Computed values

1. Al6N5Sb [P3m1]: PBEsol DOS near EF (about ±0.4 eV) 0.105 states/eV per atom
2. TiRuSi [Pnma], +4.5% shear strain between [001] and [010]: PBEsol DOS near EF (about ±0.4 eV) 0.628 states/eV per atom